Computed values

| Crystal | Symmetry | System | Functional | RI at 589 nm (incl. excitons) |
|---|---|---|---|---|
| Mg2O3Zn | P3m1, trigonal | at 12 gigapascals | HSE06+BSE | 1.838 |